Task: estimate the HSE06 on r2SCAN geometries result for an O atom (bonded to 3 Ga; 2.73 Å from the defect) at an O vacancy (charge 0; the missing O was bonded to 3 Ga; nearest metals Ga at 1.4 Å, Ga at 1.5 Å, Ga at 2.3 Å, Ga at 3.3 Å and Ga at 3.3 Å) in Ga2O3 (amorphous) (remark: such values missed their lab check; a learned potential made the glass).
Answer: quadrupole coupling C_Q of ¹⁷O 6.54 MHz

Task: estimate the HSE06 on r2SCAN geometries result for an O atom (bonded to 3 In and 1 Ga; 2.72 Å from the defect) at an O vacancy holding one H (charge +1; as H on metal; the missing O was bonded to 3 In and 1 Ga; nearest metals Ga at 1.8 Å, In at 2.2 Å, In at 2.3 Å, In at 2.8 Å and Ga at 3.4 Å) in non-crystalline In-Ga oxide of metal composition In:Ga = 3:1 (remark: such values missed their lab check; a learned potential made the glass).
Answer: quadrupole coupling C_Q of ¹⁷O 2.38 MHz

Q: What does r2SCAN give for an O atom (bonded to 4 Zn; 1.59 Å from the defect) at interstitial H (charge -1; as a hydroxyl; nearest metals Zn at 2.2 Å, Zn at 2.4 Å, Zn at 2.5 Å, Zn at 2.5 Å and Zn at 2.6 Å) in non-crystalline In-Zn oxide of metal composition In:Zn = 1:3 (remark: such values missed their lab check; a learned potential made the glass; it may ionize in a larger cell; metals trap two of the electrons, and in HSE06 such forms are almost never as stable as charge +1)?
A: The quadrupole coupling C_Q of ¹⁷O is -1.26 MHz and the field-gradient asymmetry η is 0.64.

Q: What does HSE06 on r2SCAN geometries give for an O atom (bonded to 2 In and 1 Zn; 1.64 Å from the defect) at interstitial H (charge +1; as a hydroxyl; nearest metals In at 2.5 Å, In at 2.6 Å, In at 2.7 Å, In at 2.8 Å and Zn at 2.9 Å) in non-crystalline In-Zn oxide of metal composition In:Zn = 5:1 (remark: such values missed their lab check; a learned potential made the glass; the sign means little, as η is near 1)?
A: The quadrupole coupling C_Q of ¹⁷O is 3.39 MHz.

Q: What does r2SCAN give for an O atom (bonded to 1 In and 3 Zn at 1.98 to 2.12 Å) in amorphous In-Ga-Zn oxide (In:Ga:Zn = 1:1:4) (defect-free, quenched sample 5) (remark: such values missed their lab check; a learned potential made the glass)?
A: The quadrupole coupling C_Q of ¹⁷O is -2.05 MHz and the field-gradient asymmetry η is 0.51.

Q: What does LAK on r2SCAN geometries give for an O atom (bonded to 2 Ga and 2 Zn; to 1 Ga and 2 Zn without the defect; 3.17 Å from the defect) at an O vacancy holding one H (charge -1; as H on metal; the missing O was bonded to 2 In and 2 Zn; nearest metals In at 1.7 Å, Zn at 1.9 Å, In at 2.1 Å, Zn at 2.4 Å and Ga at 3.4 Å) in a-InGaZnO4 cooled at a rate of 3 × 10¹² K/s (remark: such values missed their lab check; a learned potential made the glass; it may ionize in a larger cell; metals trap two of the electrons, and in HSE06 such forms are almost never as stable as charge +1)?
A: The quadrupole coupling C_Q of ¹⁷O is 1.84 MHz.

Task: estimate the HSE06 on r2SCAN geometries result for an O atom (bonded to 2 In and 1 Ga at 1.86 to 2.12 Å) in non-crystalline In–Ga–Zn oxide with [In]:[Ga]:[Zn] = 4:1:1 (pristine structure from quench run 7) (remark: such values missed their lab check; a learned potential made the glass).
Answer: quadrupole coupling C_Q of ¹⁷O 4.35 MHz

Q: What does LAK on r2SCAN geometries give for an O atom (bonded to 1 In and 3 Zn; 3.63 Å from the defect) at interstitial H (charge -1; as a hydroxyl; nearest metals Ga at 2.4 Å, Ga at 2.4 Å, In at 3.0 Å, In at 3.0 Å and Zn at 3.3 Å) in amorphous In-Ga-Zn oxide (In:Ga:Zn = 3:1:1) (remark: such values missed their lab check; a learned potential made the glass; metals trap two of the electrons, and in HSE06 such forms are almost never as stable as charge +1; includes a lasting rearrangement of the glass)?
A: The quadrupole coupling C_Q of ¹⁷O is -1.53 MHz.

Q: What does HSE06 on r2SCAN geometries give for an O atom (bonded to 2 In, 1 Ga and 1 Zn; 3.52 Å from the defect) at an O vacancy holding one H (charge -1; as H on metal; the missing O was bonded to 2 In and 2 Ga; nearest metals Ga at 1.7 Å, Ga at 1.9 Å, In at 2.9 Å, In at 3.4 Å and In at 3.4 Å) in non-crystalline In–Ga–Zn oxide with [In]:[Ga]:[Zn] = 3:2:1 (remark: such values missed their lab check; a learned potential made the glass; it may ionize in a larger cell; metals trap two of the electrons, and in HSE06 such forms are almost never as stable as charge +1; includes a lasting rearrangement of the glass)?
A: The quadrupole coupling C_Q of ¹⁷O is 2.66 MHz.

Task: estimate the r2SCAN result for an O atom (bonded to 2 In and 1 Ga; to 2 In and 2 Ga without the defect; 3.09 Å from the defect) at interstitial H (charge -1; as a hydroxyl; nearest metals Ga at 2.3 Å, Ga at 2.3 Å, Ga at 2.7 Å, In at 2.8 Å and In at 2.9 Å) in amorphous In-Ga-Zn oxide (In:Ga:Zn = 2:3:1) (remark: such values missed their lab check; a learned potential made the glass; metals trap two of the electrons, and in HSE06 such forms are almost never as stable as charge +1).
Answer: quadrupole coupling C_Q of ¹⁷O 4.61 MHz and field-gradient asymmetry η 0.23

Q: What does LAK on r2SCAN geometries give for an O atom (bonded to 2 In, 1 Ga and 1 Zn; 3.89 Å from the defect) at an O vacancy (charge 0; the missing O was bonded to 1 In and 2 Zn; nearest metals Zn at 1.9 Å, Zn at 2.0 Å, Ga at 2.7 Å, In at 2.7 Å and Zn at 3.5 Å) in amorphous In-Ga-Zn oxide (In:Ga:Zn = 1:1:2) (remark: such values missed their lab check; a learned potential made the glass)?
A: The quadrupole coupling C_Q of ¹⁷O is -1.85 MHz.

Q: What does HSE06 on r2SCAN geometries give for an O atom (neighbours Zn at 2.07 Å (which has 4 O), Zn at 2.12 Å (4 O), In at 2.16 Å (5 O), In at 2.20 Å (5 O); 3.0 Å from the defect) at an O vacancy holding one H (charge +1; as H on metal; the missing O was bonded to 1 In and 3 Zn; nearest metals Zn at 1.9 Å, Zn at 2.0 Å, In at 2.3 Å, Zn at 2.6 Å and Zn at 3.4 Å) in non-crystalline In-Zn oxide of metal composition In:Zn = 1:2 (remark: such values missed their lab check; a learned potential made the glass)?
A: The quadrupole coupling C_Q of ¹⁷O is -3.16 MHz and the field-gradient asymmetry η is 0.42.

Q: What does r2SCAN give for an O atom (bonded to 2 In and 1 Ga at 1.95 to 2.15 Å) in amorphous In-Ga oxide (In:Ga = 1:2) (defect-free, quenched sample 4) (remark: such values missed their lab check; a learned potential made the glass)?
A: The quadrupole coupling C_Q of ¹⁷O is 5.46 MHz and the field-gradient asymmetry η is 0.29.

Task: estimate the r2SCAN result for an O atom (bonded to 1 Ga and 2 Zn; 2.60 Å from the defect) at an O vacancy holding one H (charge -1; as H on metal; the missing O was bonded to 1 Ga and 3 Zn; nearest metals Zn at 1.8 Å, Zn at 1.9 Å, Ga at 2.3 Å, Zn at 2.4 Å and Zn at 3.3 Å) in non-crystalline Ga-Zn oxide of metal composition Ga:Zn = 1:2 (remark: such values missed their lab check; a learned potential made the glass; metals trap two of the electrons, and in HSE06 such forms are almost never as stable as charge +1; includes a lasting rearrangement of the glass).
Answer: quadrupole coupling C_Q of ¹⁷O 4.99 MHz and field-gradient asymmetry η 0.28

Task: estimate the LAK on r2SCAN geometries result for an O atom (bonded to 4 Zn; 3.57 Å from the defect) at an O vacancy (charge 0; the missing O was bonded to 1 Ga and 3 Zn; nearest metals Zn at 1.7 Å, Zn at 1.7 Å, Zn at 1.9 Å, Ga at 2.1 Å and Ga at 3.3 Å) in non-crystalline In–Ga–Zn oxide with [In]:[Ga]:[Zn] = 1:3:6 (remark: such values missed their lab check; a learned potential made the glass).
Answer: quadrupole coupling C_Q of ¹⁷O -1.33 MHz

Task: estimate the HSE06 on r2SCAN geometries result for an O atom (bonded to 1 In and 2 Ga at 1.88 to 2.08 Å) in non-crystalline In-Ga oxide of metal composition In:Ga = 1:5 (pristine structure from quench run 8) (remark: such values missed their lab check; a learned potential made the glass).
Answer: quadrupole coupling C_Q of ¹⁷O 6.31 MHz

Task: estimate the HSE06 on r2SCAN geometries result for an O atom (bonded to 3 Ga; 3.73 Å from the defect) at interstitial H (charge +1; as a hydroxyl; nearest metals Ga at 2.4 Å, In at 2.6 Å, Ga at 2.7 Å, In at 2.7 Å and Ga at 2.8 Å) in non-crystalline In-Ga oxide of metal composition In:Ga = 2:1 (remark: such values missed their lab check; a learned potential made the glass).
Answer: quadrupole coupling C_Q of ¹⁷O 5.89 MHz

Q: What does LAK on r2SCAN geometries give for an O atom (bonded to 1 Ga and 3 Zn; 2.81 Å from the defect) at an O vacancy with one H 4.0 Å away (charge -1; as H on metal; the missing O was bonded to 2 Ga and 2 Zn; the metals nearest to the vacant site are Ga at 1.3 Å, Zn at 1.8 Å, Zn at 2.1 Å, Zn at 3.2 Å and Zn at 3.4 Å) in non-crystalline Ga-Zn oxide of metal composition Ga:Zn = 1:1 (remark: such values missed their lab check; a learned potential made the glass; metals trap two of the electrons)?
A: The quadrupole coupling C_Q of ¹⁷O is 2.41 MHz.

Task: estimate the r2SCAN result for an O atom (bonded to 4 In at 2.10 to 2.59 Å) in non-crystalline In-Ga oxide of metal composition In:Ga = 1:1 (pristine structure from quench run 5) (remark: such values missed their lab check; a learned potential made the glass).
Answer: quadrupole coupling C_Q of ¹⁷O 4.54 MHz and field-gradient asymmetry η 0.49

Task: estimate the HSE06 on r2SCAN geometries result for an O atom (bonded to 1 In, 1 Ga and 2 Zn; 3.90 Å from the defect) at interstitial H (charge +1; as a hydroxyl; nearest metals Zn at 2.5 Å, Zn at 2.5 Å, Ga at 2.5 Å, In at 2.7 Å and In at 3.2 Å) in non-crystalline In–Ga–Zn oxide with [In]:[Ga]:[Zn] = 2:1:2 (remark: such values missed their lab check; a learned potential made the glass).
Answer: quadrupole coupling C_Q of ¹⁷O 2.34 MHz

Task: estimate the HSE06 on r2SCAN geometries result for an O atom (bonded to 4 In at 2.19 to 2.32 Å) in non-crystalline In–Ga–Zn oxide with [In]:[Ga]:[Zn] = 10:1:1 (pristine structure from quench run 5) (remark: such values missed their lab check; a learned potential made the glass).
Answer: quadrupole coupling C_Q of ¹⁷O 2.93 MHz

Q: What does r2SCAN give for an O atom (bonded to 1 Ga and 2 Zn; 2.95 Å from the defect) at an O vacancy (charge +2; the missing O was bonded to 4 Zn; nearest metals Zn at 2.1 Å, Zn at 2.4 Å, Zn at 2.5 Å, Zn at 2.5 Å and Zn at 3.0 Å) in non-crystalline Ga-Zn oxide of metal composition Ga:Zn = 1:5 (remark: such values missed their lab check; a learned potential made the glass)?
A: The quadrupole coupling C_Q of ¹⁷O is 4.94 MHz and the field-gradient asymmetry η is 0.60.

Task: estimate the HSE06 on r2SCAN geometries result for an O atom (bonded to 3 In and 1 Zn at 2.00 to 2.28 Å) in non-crystalline In-Zn oxide of metal composition In:Zn = 2:1 (pristine structure from quench run 6) (remark: such values missed their lab check; a learned potential made the glass).
Answer: quadrupole coupling C_Q of ¹⁷O 2.37 MHz

Q: What does HSE06 on r2SCAN geometries give for an O atom (bonded to 1 In and 3 Zn; 2.74 Å from the defect) at an O vacancy with one H 3.3 Å away (charge -1; as H on metal; the missing O was bonded to 2 In and 2 Zn; the metals nearest to the vacant site are In at 1.6 Å, Zn at 1.8 Å, Zn at 2.0 Å, Zn at 2.3 Å and Zn at 3.6 Å) in non-crystalline In–Ga–Zn oxide with [In]:[Ga]:[Zn] = 5:1:6 (remark: such values missed their lab check; a learned potential made the glass; it may ionize in a larger cell; metals trap two of the electrons, and in HSE06 such forms are almost never as stable as charge +1)?
A: The quadrupole coupling C_Q of ¹⁷O is -4.93 MHz.